DFT results

When Va_V⁰ (5-fold site) in ordered Ta0.5Nb0.5VO5 (P1) (28-atom cell) is calculated with r²SCAN+D3(BJ) (remark: doubtful), the total magnetic moment per cell is 1 μB and the maximum spin magnetic moment on a single atom is 0.803 μB.

When Ca3Mg4 (0001) (P6_3/m) (13.6 Å film) is calculated with r2SCAN, the work function φ is 3.17 eV.

When ordered AlP0.8Sb0.2 (010) (Cm) (7.9 Å film) is calculated with vdW-DF-cx (remark: doubtful: it includes the strain energy of another functional's geometry), the specific surface energy is 0.96 J/m².

We ran PBEsol on Vac_Ba⁰ in Ba2TiMoO6 (I4/mmm) (30-atom cell, from the pure elements) and found that its E_form is 4.45 eV.

We ran PBEsol on BaIr2B2 (101) (I4/mmm) (7.4 Å film) and found that its mean density of states in a window of roughly ±0.2 eV centred on E_F is 0.462 states/eV per atom.

When Pt2Cu (010) (Cmcm) (11.5 Å film) is calculated with LDA (remark: doubtful: it includes the strain energy of another functional's geometry), the specific surface energy is 2.66 J/m².

We ran r2SCAN on Pb_Cd in Cd2GeAs4 (Pnma) (1 in 8) and found that its cell length a is 7.218 Å, its lattice parameter b is 7.481 Å, its unit cell dimension c is 13.06 Å, its avg. dopant–NN distance (4 neighbors) is 2.923 Å and its per-atom volume change ΔV/V_0 is 1.452 %.

We ran r²SCAN+rVV10 on TaNi4Ga (100) (C2/m) (8.5 Å film) and found that its work function φ is 4.82 eV.

We ran PBEsol on La2Rh2Au (P4/mbm) and found that its mean density of states in a window of roughly ±0.4 eV centred on E_F is 0.614 states/eV per atom.

When Au5Zn2Ga2 (110) (C2/m) (7.8 Å film) is calculated with HSE06, the work function φ is 4.69 eV.

We ran PBEsol on ordered Cd0.2Hg0.4Zn0.4Se (R3m) and found that its frequency of the lowest Γ-point optical mode (negative values denote imaginary frequencies) is 18.78 cm-1.

We ran r2SCAN on InGa4NAs4 (11-20) (R3m) (5.9 Å film) and found that its average nearest-neighbour interatomic distance is 2.290 Å, its extent of the slab's atomic coordinates along the surface normal is 4.539 Å and its shortest interatomic distance d_min is 1.846 Å.

When CaBiO2I (110) (Cmcm) (15.7 Å film) is calculated with HSE06, the average nearest-neighbour interatomic distance is 2.437 Å, the extent of the slab's atomic coordinates along the surface normal is 14.74 Å and the shortest interatomic distance d_min is 2.141 Å.

We ran BEEF-vdW on Ag2HgSiOTeSe2 (Cm) (remark: doubtful: the gap is so narrow that the bands may be inverted) and found that its conduction-band effective mass is 0.13 m0.

When Vac_Hg⁰ (site 1 of 3) in ordered Hg0.6Zn0.4Se (Cm) (30-atom cell, from the pure elements) is calculated with HSE06 (remark: doubtful: it includes the strain energy of another functional's geometry), the E_form is 2.71 eV.

When Se_i⁰ in ordered Hf0.5Ti0.5Se1.5Te0.5 (P2_1/m) (24-atom cell) is calculated with r²SCAN+D3(BJ), the maximum host-atom displacement is 1.166 Å.

When Mo2AsS2 (010) (P2_1/m) (6.3 Å film) is calculated with HSE06, the calculated E_gap is 0.00 eV.

When Co_P in chalcopyrite-type CuPN2 (1 in 8) is calculated with r²SCANh, the calculated largest gap near E_F is 2.099 eV and the calculated HOMO-LUMO energy gap ΔE_HL is 0.780 eV.

When Cl_N in zinc-blende InN (1 in 16) is calculated with r²SCAN+D3(BJ)-ATM (remark: doubtful: the moment doesn't fit the electron count, so bands are partly filled on this k-mesh), the total magnetic moment per cell is 0.561 μB and the maximum spin magnetic moment on a single atom is 0.021 μB.

When C_i⁰ in MgIn5Se8 (I-4m2) (28-atom cell, from the pure elements) is calculated with LDA (remark: doubtful: it includes the strain energy of another functional's geometry), the E_form is 3.99 eV.

We ran HSE06 on vacancy-ordered double perovskite Rb2PtCl6 and found that its calculated largest gap near E_F is 3.270 eV and its calculated HOMO-LUMO energy gap ΔE_HL is 3.270 eV.

We ran r2SCAN on Ba substituting for Cs in Cs2AgF5 (P4/mmm) (25% Ba) (remark: doubtful: the cells may be in different spin or electronic states, so their differences needn't come from the stated change) and found that its total magnetic moment per cell is 3 μB and its maximum spin magnetic moment on a single atom is 0.793 μB.

When Sc4Zr5 (I4/mmm) is calculated with PET-OMAD-S (machine-learned potential), the formation enthalpy is 0.01 eV per atom.

We ran HSE06 on InSbTe4 (C2/m) and found that its mean density of states in a window of roughly ±0.2 eV centred on E_F is 0.477 states/eV per atom.

We ran HSE06 on MgMnIn4S8 (R3m) (remark: not the ground state) and found that its mean density of states in a window of roughly ±0.4 eV centred on E_F is 0.004 states/eV per atom and its maximum spin magnetic moment on a single atom is 4.557 μB.

When the (110) surface of Ag9Cu (P4/m) (13.5 Å film) is calculated with HSE06 (remark: doubtful: it includes the strain energy of another functional's geometry), the specific surface energy is 0.98 J/m².

When N_i⁰ in In2GaAl3N6 (Pm) (24-atom cell) is calculated with r2SCAN, the total magnetic moment per cell is 1 μB and the maximum spin magnetic moment on a single atom is 0.414 μB.

We ran HISS on Yb5Si3 (10-11) (P6_3/mcm) (7.1 Å film) (remark: doubtful: the cells may differ in a second way, such as a distortion that only some of them made, so their differences needn't come from the stated change) and found that its mean density of states in a window of roughly ±0.2 eV centred on E_F is 0.750 states/eV per atom.

When ordered Ta0.5Nb0.5W (110) (P4/mmm) (6.8 Å film) is calculated with r2SCAN, the average nearest-neighbour interatomic distance is 2.761 Å, the extent of the slab's atomic coordinates along the surface normal is 4.572 Å and the shortest interatomic distance d_min is 2.745 Å.

We ran r2SCAN on TaV2N (010) (C2/m) (8.7 Å film) and found that its work function φ is 4.40 eV.

We ran HSE06 on Al_i⁰ in Zr3AlS (Cmcm) (30-atom cell) and found that its mean density of states in a window of roughly ±0.4 eV centred on E_F is 0.439 states/eV per atom.

We ran r²SCAN-L on Ti8CN4 (R-3m) and found that its mean density of states in a window of roughly ±0.4 eV centred on E_F is 0.557 states/eV per atom.